transition-state theory on HSE06-D3(BJ)//r²SCAN+rVV10 gives the reaction O-H* + MoO2Cl2 → O-MoO2Cl* + HCl at a full inhibitor layer of 2,2,6,6-tetramethyl-3,5-heptanedione (enol) (bound by Hthd + OH* → C11H19O2* + H2O; 1.4 per nm²), less one molecule per cell, on amorphous SiO2 with 4.1 OH per nm² (1.45 nm² cell, gas at 10 Pa) (remark: not checked against measurements; one patch of a glass that a learned potential made; the slab has a lower form; with estimated vibrations) a kB T² d ln k/dT for the reaction from the adsorbed state at 400 °C of 0.62 eV, a base-10 logarithm of the unimolecular rate constant from the adsorbed state in s⁻¹ at 400 °C of 8.6, a log10(k_rev/s⁻¹) at 400 °C of 9.4, an Arrhenius desorption energy E_des of the gaseous product, T = 400 °C of 0.44 eV, a log10 of the desorption rate constant of the gaseous product in s⁻¹ at 400 °C of 12.4 and a log10 of the reactive sticking coefficient at 400 °C of -1.8. transition-state theory on rev-vdW-DF2//r²SCAN+rVV10 predicts that the reaction Ru(EtCp)2 → C14H17Ru* + H* (by C-H scission; Ru(EtCp)2 = bis(ethylcyclopentadienyl)ruthenium) at a full inhibitor layer of acetylacetone (enol) (bound by Hacac → C5H7O2* + ½ H2; 2.7 per nm²) on bare Co(0001) surface (1.47 nm² supercell, gas pressure 10 Pa) (remark: not checked against measurements; the inhibitors move aside, over an unknown barrier; with estimated vibrations) has a kB T² d ln k/dT for the reaction from the adsorbed state at 250 °C of 2.49 eV, a base-10 logarithm of the unimolecular rate constant from the adsorbed state in s⁻¹ at 250 °C of -10.9, a log10(k_rev/s⁻¹) at 250 °C of 0.5 and a log10 of the reactive sticking coefficient at 250 °C of -23.9. transition-state theory on r²SCAN+rVV10 gives the reaction MoO2Cl2 → MoO2Cl2* (between the inhibitors) at a full inhibitor layer of butanethiol (bound by BuSH → C4H9S* + ½ H2; 5.7 per nm²), less one molecule per cell, on bare Ru(0001) (1.57 nm² cell, gas at 10 Pa) (remark: not checked against measurements; from a constrained structure, not a true saddle; the adsorbed precursor is ionized, so this holds only at about one per cell; the top may be a constrained point on the way into the layer; with estimated vibrations) a kB T² d ln k/dT for the reaction from the adsorbed state at 400 °C of 0.52 eV, a lg(A/s⁻¹) for the forward reaction of the adsorbed reactant, T = 400 °C of 12.2 and a base-10 logarithm of the unimolecular rate constant from the adsorbed state in s⁻¹ at 400 °C of 8.3. transition-state theory on r²SCAN+rVV10 gives the reaction Mo(PhEt)2 → C16H19Mo* + H* (by C-H scission, on the surface's metal atoms; Mo(PhEt)2 = bis(ethylbenzene)molybdenum) at a full inhibitor layer of butylphosphonic acid (bound by BuPO3H2 → PC4H10O3* + ½ H2; 5.6 per nm²) on clean (100)-oriented TiN surface (1.78 nm² supercell, gas pressure 10 Pa) (remark: not checked against measurements; a surface atom is drawn up, over an unknown barrier; from a constrained structure, not a true saddle; its electronic state is in doubt; with estimated vibrations) a kB T² d ln k/dT for the reaction from the adsorbed state at 250 °C of 8.43 eV, a lg(A/s⁻¹) for the forward reaction of the adsorbed reactant, T = 250 °C of 12.8, a base-10 logarithm of the unimolecular rate constant from the adsorbed state in s⁻¹ at 250 °C of -68.4 and a log10 of the reactive sticking coefficient at 250 °C of -83.0. transition-state theory on ωB97M-V//r²SCAN+rVV10 predicts that the reaction O-H* + MoF6 → O-MoF5* + HF on model native oxide of Mo: a-MoO3, 4.1 OH nm⁻² (1.46 nm² supercell, gas pressure 10 Pa) (remark: r2SCAN+rVV10 missed its lab check on sticking probabilities; a higher saddle may lie on the way; an unconfirmed saddle; an upper limit; from a constrained structure, not a true saddle; one patch of a glass that a learned potential made) has a kB T² d ln k/dT for the reaction from the adsorbed state at 250 °C of 0.94 eV, a base-10 logarithm of the unimolecular rate constant from the adsorbed state in s⁻¹ at 250 °C of 4.3 and a log10 of the reactive sticking coefficient at 250 °C of -11.8. transition-state theory on optB88-vdW//r²SCAN+rVV10 gives the reaction O-H* + HfCl4 → O-HfCl3* + HCl at a full inhibitor layer of aniline (bound by aniline + OH* → C6H6N* + H2O; 4.2 per nm²), less one molecule per cell, on amorphous HfO2 with 6.7 OH per nm² (1.19 nm² cell, gas at 10 Pa) (remark: not checked against measurements; from a constrained structure, not a true saddle; one patch of a glass that a learned potential made; the top may be a constrained point on the way into the layer; with estimated vibrations) a kB T² d ln k/dT for the reaction from the adsorbed state at 250 °C of 0.35 eV, a base-10 logarithm of the unimolecular rate constant from the adsorbed state in s⁻¹ at 250 °C of 10.1 and a log10 of the reactive sticking coefficient at 250 °C of -1.5. transition-state theory on ωB97M-V//r²SCAN+rVV10 predicts that the reaction [C2H5O]* + Mo(cht)(CO)3 → [C2H5O]Mo(cht)(CO)2* + CO (Mo(cht)(CO)3 = tricarbonyl(cycloheptatriene)molybdenum) at a full inhibitor layer of ethanol (bound by EtOH + OH* → C2H5O* + H2O; 5.4 per nm²), less one molecule per cell, on a-Al2O3 slab with 7.2 surface OH per nm² (1.11 nm² supercell, gas pressure 10 Pa) (remark: not checked against measurements; a spectator ligand has slipped on or left its metal; from a constrained structure, not a true saddle; one patch of a glass that a learned potential made; the slab has a lower form; with estimated vibrations) has a kB T² d ln k/dT for the reaction from the adsorbed state at 250 °C of 1.19 eV, a base-10 logarithm of the unimolecular rate constant from the adsorbed state in s⁻¹ at 250 °C of 1.7, a log10(k_rev/s⁻¹) at 250 °C of 9.3 and a log10 of the reactive sticking coefficient at 250 °C of -8.2. transition-state theory on r²SCAN+rVV10 predicts that the reaction H2 → H* + H* on bare Cu(110) surface (1.08 nm² supercell, gas pressure 10 Pa) (remark: this method missed its lab check on barriers) has a kB T² d ln k/dT for the reaction from the adsorbed state at 250 °C of 0.37 eV, a lg(A/s⁻¹) for the forward reaction of the adsorbed reactant, T = 250 °C of 12.6, a base-10 logarithm of the unimolecular rate constant from the adsorbed state in s⁻¹ at 250 °C of 9.1, a log10(k_rev/s⁻¹) at 250 °C of 5.0 and a log10 of the reactive sticking coefficient at 250 °C of -4.4.